formula	symmetry	case	method	remark	result
YGe2TaO8	I-4m2, No. 119	-	LDA	-	orientationally averaged effective hole mass (harmonic average) 2.517 m₀
Ge2SeTe	Pmc21	-	OFR2	-	orientationally averaged effective hole mass (harmonic average) 0.480 m₀
Rb3K2LiBi2	R-3m	-	mBEEF	-	orientationally averaged effective hole mass (harmonic average) 1.122 m₀
ZnCN2	R-3m	-	PBEsol	doubtful	orientationally averaged effective hole mass (harmonic average) 0.836 m₀
MgCd2Zn3S6	P31m	-	PBEsol	-	orientationally averaged effective hole mass (harmonic average) 0.462 m₀; modulus of rigidity (Hill average) 23.36 GPa; polycrystalline Young's modulus (Hill) 62.78 GPa; ω_max(Γ) of the simulation cell 371.3 cm^-1; formation energy referenced to the P3m1 phases of MgZnS2 and CdZnS2 -1.545 meV/atom; Poisson's ratio ν_H in the Hill approximation 0.344
Hg2Zn5Cd3S2Te8	P1, No. 1	-	GAM	-	orientationally averaged effective hole mass (harmonic average) 0.131 m₀; formation energy referenced to the I-4 phases of HgZn4STe4 and HgCd4STe4 3.403 meV/atom
Cs2Li3At5	C2/m, No. 12	-	r2SCAN	-	orientationally averaged effective hole mass (harmonic average) 0.812 m₀
AlIn4P2Sb3	Cm, No. 8	-	r2SCAN	doubtful: the gap is so narrow that the bands may be inverted	orientationally averaged effective hole mass (harmonic average) 0.286 m₀
Mg2SeIBr	C2/m, No. 12	-	rVV10	doubtful	orientationally averaged effective hole mass (harmonic average) 0.607 m₀
antimony selenide	-	freestanding sheet	PBEsol	-	orientationally averaged effective hole mass (harmonic average) 0.553 m₀
KSnH	Ama2, No. 40	-	LDA	-	orientationally averaged effective hole mass (harmonic average) 0.314 m₀
Al4AsSb3	I-42m, No. 121	-	PBEsol	-	orientationally averaged effective hole mass (harmonic average) 0.183 m₀; modulus of rigidity (Hill average) 30.88 GPa; polycrystalline Young's modulus (Hill) 78.62 GPa; elastic stiffness c11 86.29 GPa; elastic stiffness c12 43.47 GPa; elastic stiffness c13 43.59 GPa
Sn2SiN4	Imma	-	PBEsol	-	orientationally averaged effective hole mass (harmonic average) 0.931 m₀; modulus of rigidity (Hill average) 120.8 GPa; polycrystalline Young's modulus (Hill) 303.0 GPa; ω_max(Γ) of the simulation cell 797.6 cm^-1; formation energy referenced to the Fd-3m phases of Si3N4 and Sn3N4 116.9 meV/atom; Poisson's ratio ν_H in the Hill approximation 0.254
LaYSn2Sb2O12	P31m, No. 157	-	mBJ	-	orientationally averaged effective hole mass (harmonic average) 3.284 m₀
Ba2SrCaSe4	P2/m, No. 10	-	r2SCAN	-	orientationally averaged effective hole mass (harmonic average) 0.533 m₀
BaAl4O7	P63/m, No. 176	-	r2SCAN	doubtful	orientationally averaged effective hole mass (harmonic average) 3.694 m₀
Be2Si2As3P	Pm, No. 6	-	HSE06	doubtful	orientationally averaged effective hole mass (harmonic average) 0.423 m₀
Ga4Se3S	Cm, No. 8	freestanding sheet, 1-layer-thick film	rev-vdW-DF2	doubtful	orientationally averaged effective hole mass (harmonic average) 3.010 m₀
MgAg2SiTe4	I-42m, No. 121	-	SCAN	-	orientationally averaged effective hole mass (harmonic average) 0.262 m₀
In2SSe2	C2/m, No. 12	-	r2SCAN+rVV10	-	orientationally averaged effective hole mass (harmonic average) 0.749 m₀
SrPb3Ti2O8	Amm2, No. 38	-	PBEsol	-	orientationally averaged effective hole mass (harmonic average) 0.420 m₀
Sb2OSSe	C2/m, No. 12	-	rev-vdW-DF2	doubtful	orientationally averaged effective hole mass (harmonic average) 0.477 m₀
Cs4Bi2O5	Cm, No. 8	-	optB88-vdW	doubtful	orientationally averaged effective hole mass (harmonic average) 4.535 m₀
Mg2ZrTiO6	R3	-	PBEsol	doubtful	orientationally averaged effective hole mass (harmonic average) 2.840 m₀
Ca2PbI6	P-31m, No. 162	freestanding sheet, 1-layer-thick film	r2SCAN+D3(BJ)	-	orientationally averaged effective hole mass (harmonic average) 1.519 m₀
BaPtO3	P63mc	-	PBEsol	doubtful	orientationally averaged effective hole mass (harmonic average) 2.581 m₀
CaMnOS	Cmc21, No. 36	-	r2SCAN+rVV10	not the ground state	orientationally averaged effective hole mass (harmonic average) 1.393 m₀; largest local magnetic moment (spin contribution) 4.074 μB
CuS2C2O6F6	P-1, No. 2	freestanding sheet, 2L	r2SCAN+D4	-	orientationally averaged effective hole mass (harmonic average) 2.655 m₀; largest local magnetic moment (spin contribution) 0.756 μB
Ca2MoO5	C2, No. 5	-	MGGAC	doubtful	orientationally averaged effective hole mass (harmonic average) 2.474 m₀
LaY5N6	C2/m, No. 12	-	TASK	-	orientationally averaged effective hole mass (harmonic average) 0.432 m₀
MoSSe	R3m, No. 160	freestanding sheet, 1-layer-thick film	rVV10	doubtful	orientationally averaged effective hole mass (harmonic average) 5.025 m₀
Li2SrCaMg2Si2N6	C2, No. 5	-	PBEsol	-	orientationally averaged effective hole mass (harmonic average) 1.326 m₀; modulus of rigidity (Hill average) 67.98 GPa; polycrystalline Young's modulus (Hill) 167.8 GPa; ω_max(Γ) of the simulation cell 909.0 cm^-1; formation energy referenced to the C2/m phases of LiCaMgSiN3 and LiSrMgSiN3 2.071 meV/atom; Poisson's ratio ν_H in the Hill approximation 0.234